First-principles data

At the r2SCAN level, H in the symmetric tilt Σ3(111)/[1-10] GB of fcc Rh (1 solute atom per 0.75 nm²) (remark: only its sign was checked against measurements; the host has moments that may be an artifact) shows a change in ideal work of separation per segregant atom, Rice-Wang thermodynamic model, segregant at its most favourable site on either fracture surface (negative if embrittling) of -0.87 eV and a work of separation with solute minus that without, per area (solute at the most stable site of either fracture surface) of -0.19 J m-2.
At the harmonic transition-state theory on r²SCAN+rVV10//rev-vdW-DF2 level, scission of surface-bound MoO(OH)F₂ into surface-bound MoOF₂ and OH on Mo(110) (remark: the same calculation in rev-vdW-DF2 missed its lab check on barriers; the saddle has no imaginary mode on a rigid slab) shows a log10 of the forward rate coefficient in s⁻¹ at 200 °C of 9.9, a log10 of the forward rate coefficient in s⁻¹ at 300 °C of 10.5, a log10 of the forward rate coefficient in s⁻¹ at 400 °C of 11.0 and a log10(k_rev/s⁻¹) at 300 °C, per site at unit coverages of 6.9.
According to DD-RSH-CAM, B on O's site in MgAl2O4 spinel (Fd-3m) (remark: this charge state isn't settled) has a nearest-neighbour distance dNN of B (neighbour: Mg), charge 0 of 2.16 Å, a Δr(B) from the lattice site, q = 0 of 0.28 Å, a nearest-neighbour distance dNN of B (neighbour: Al), charge -1 of 2.06 Å, a Δr(B) from the lattice site, q = -1 of 0.20 Å, a nearest-neighbour distance dNN of B (neighbour: Al), charge -2 of 2.00 Å and a Δr(B) from the lattice site, q = -2 of 0.15 Å.
At the r2SCAN level, HfO₂ in the tetragonal P42/nmc phase with 6.25% aluminum and 6.25% niobium substitution on the cation sublattice (epitaxially strained to the (001) plane of the polar phase at 0% biaxial strain, in its own lowest-energy orientation, single Hf₂₈Al₂Nb₂O₆₄ SQS) (remark: not checked against measurements; the tetragonal cell is distorted, and is tetragonal only on average) shows a mean high-frequency relative permittivity of 4.65.
According to r²SCAN-D4//rev-vdW-DF2, the sublimation Y2(C4H14NSi2)6(s) → Y2(C4H14NSi2)6(g) (C4H14NSi2 has SMILES C[SiH](C)[N-][SiH](C)C) (2 formula units per primitive cell of the P-1 molecular crystal) (remark: the same calculation in rev-vdW-DF2 missed its lab check on differences between like compounds) has a vibrationless sublimation energy Δ_subE at 0 K of 170.3 kJ/mol, an enthalpy change on sublimation at 298 K of 168.2 kJ/mol and a van der Waals (D4) contribution to the static-lattice sublimation energy of 136.6 kJ/mol.
According to r2SCAN, a free-standing 0.42 nm diameter [111] nanowire of Mo₃Al (Pm-3n) (Al₂Mo₆ per period, 8 atoms in total) has a N_broken/N_bulk for bonds no longer than 3.32 Å in the ideal cut of 63 % and an undercoordinated atom fraction (as cut, before relaxation) of 100 %.
According to PBEsol + non-self-consistent spin-orbit coupling on rescaled r²SCAN geometries, a free-standing 0.72 nm thick (0001) film of TaN (P-6m2) (5 atomic layers, both faces Ta-terminated, with 6.7 N atoms/nm² adsorbed in an ordered layer on the top face, 300 K, current along [11-20]) (remark: not checked against measurements; for the clean film: functionals differ widely on its moments) has a ballistic conductance ratio G/G_clean (same crystallographic direction) of 0.882.
According to r²SCAN+rVV10, a pseudomorphic Ni film on Cu(100) has a biaxial coherency strain relative to the film's own unstrained face-centered cubic (100) plane (positive in tension) of 2.7 %.
According to r²SCAN on r²SCAN+rVV10 geometries, a surface O atom (bonded to H and Si, and to Zr of the adsorbate; donating an H bond to O; 0.1 Å below the adsorbate-free surface's top heavy atom) beside intact adsorbed ZrCl4 on α-cristobalite SiO₂(101) slab with single (Q3) silanols at a coverage of 4.9 nm⁻² (adsorbate coverage of 0.61 per nm²) has a Bader effective charge of oxygen in the ground state of -1.49 e and a Bader charge of O with the core hole (hole charge included) of -0.94 e.
At the scalar-relativistic LDA level, the isolated neutral Si–Pt diatomic system (pair energy minus the sum of the isolated-atom energies, lowest state found) (remark: not checked against measurements; lacks spin-orbit coupling, which matters here) shows an interatomic potential at 1.5 Å of 3.858 eV, an interatomic potential at 1.6 Å of -0.936 eV, an interatomic potential at 1.8 Å of -5.639 eV and an interatomic potential at 2 Å of -6.918 eV.
According to transition-state theory on HSE06-D3(BJ)//r²SCAN+rVV10, the reaction SiHCl3(g) → SiCl3* + H* (dissociative adsorption) at two neighbouring atoms of a step's edge (bare Si and bare Si) on otherwise H-passivated Si(001)-2×1 surface with non-rebonded SB steps (surface supercell of 4.73 nm²) (remark: r2SCAN+rVV10 missed its lab check on barriers; a spin crossing wasn't calculated; its electronic state is in doubt) has a log10 of the rate constant in s⁻¹ from the adsorbed state at 800 °C of 10.5 and a log10 of the rate constant in s⁻¹ from the adsorbed state at 1000 °C of 10.8.
At the RPBE//rev-vdW-DF2 level, the SiF₂CH₃* ⟶ CH₃* + SiF₂* dissociation on the mixed Ru/Si-terminated (110) facet of RuSi (CsCl type) (remark: not checked against measurements) shows a reaction energy with each species adsorbed separately of 0.68 eV.